crystal	symmetry	case	theory	remark	result
rutile GeO2	P42/mnm	Ga on Ge's site, charge 0, spin 1/2, about Cs symmetry, nucleus: Ge with 6 O at 1.83 to 1.97 Å, 1.97 Å from the atom with the most spin	HSE	-	e²qQ/h of ⁷³Ge 23.1 MHz; η 0.06; net spin within the atom's Voronoi cell -0.008 electrons; site-projected net spin of s character (PAW sphere) -0.003 electrons; net p-electron spin within the atom's projector augmented-wave sphere -0.007 electrons; Nd↑ − Nd↓ in the atom's PAW sphere -0.002 electrons
2H-AlN	-	complex formed by a substitutional Ge impurity at the Al site and a substitutional Si impurity at the Al site (Ge_Al–Si_Al), charge -1, spin 1/2, about Cs symmetry, nucleus: Ge with 2 N at 2.03 Å, part of the defect and with the most spin	r2SCAN on HSE06 geometries	this charge is never the stable one	e²qQ/h of ⁷³Ge 62.5 MHz; net spin within the atom's Voronoi cell 0.435 electrons